Computed values

1. alpha-Al2O3 (R-3c), Al-site C neighboring Al-site La, charge +2, spin 1/2, about C1 symmetry, nucleus: O with 2 Al at 1.83 to 1.85 Å, 1 O at 2.08 Å and 1 La at 2.14 Å, with the most spin: r2SCAN on HSE06 geometries ¹⁷O CQ -8.05 MHz, Voronoi spin population of the atom 0.468 electrons
2. m-HfO2, Hf-site Zr neighboring a H interstitial defect, charge 0, spin 1/2, about C1 symmetry, nucleus: O with 3 Hf at 2.13 to 2.26 Å and 1 Zr at 2.17 Å, 2.17 Å from the atom with the most spin: HSE06 hybrid DFT (remark: this charge is never the stable one; the sign means little, as η is near 1) ¹⁷O CQ 0.50 MHz, EFG asymmetry parameter η 0.94
3. baddeleyite (ZrO2), Zr-site W, charge -1, spin 3/2, about C1 symmetry, nucleus: O with 3 Zr at 2.13 to 2.28 Å and 1 W at 2.20 Å, 2.2 Å from the atom with the most spin: r2SCAN on HSE06 geometries ¹⁷O CQ -1.17 MHz, Voronoi spin population of the atom 0.078 electrons
4. HfZrO4 (Pc), Hf-site Al neighboring Hf-site Ti, polar orthorhombic phase, Hf and Zr in alternate (001) planes, charge 0, spin 1/2, about C1 symmetry, nucleus: O with 1 Al at 1.87 Å, 1 Zr at 2.25 Å and 1 Ti at 2.71 Å, with the most spin: r2SCAN on HSE06 geometries (remark: a lower, rearranged state exists) ¹⁷O CQ -11.0 MHz, Voronoi spin population of the atom 0.688 electrons
5. cubic Y2O3 (Ia-3), Y-site Ni, charge 0, spin 1/2, on the Y site with 6 O at a mean 2.28 Å, about Ci symmetry, nucleus: O with 1 Ni at 2.00 Å and 3 Y at 2.32 to 2.37 Å, 2.0 Å from the atom with the most spin, mean of 2 alike: r2SCAN on HSE06 geometries ¹⁷O CQ -5.96 MHz, Voronoi spin population of the atom -0.044 electrons
6. cubic MgO (Fm-3m), Mg-site B neighboring Mg-site Li, charge -1, spin 1/2, about Cs symmetry, nucleus: O with 1 B at 1.51 Å, 4 Mg at 2.07 to 2.33 Å and 1 Li at 2.13 Å, 1.51 Å from the atom with the most spin, mean of 2 alike: r2SCAN on HSE06 geometries ¹⁷O CQ -4.54 MHz, Voronoi spin population of the atom 0.046 electrons
7. β-Ga2O3 (C2/m), Cd on Ga's site, charge +1, spin 1, on the Ga site with 6 O at a mean 2.00 Å, about Cs symmetry, nucleus: O with 3 Ga at 1.88 to 2.04 Å and 1 Cd at 2.20 Å, 2.78 Å from the atom with the most spin, mean of 2 alike: r2SCAN on HSE06 geometries ¹⁷O CQ -1.94 MHz, Voronoi spin population of the atom 0.132 electrons
8. low quartz (SiO2), Si-site Hf neighboring O-site S, charge +3, spin 1/2, about C1 symmetry, nucleus: O with 2 Si at 1.59 to 1.64 Å, 3.89 Å from the atom with the most spin: r2SCAN on HSE06 geometries ¹⁷O CQ -5.45 MHz, Voronoi spin population of the atom 0.004 electrons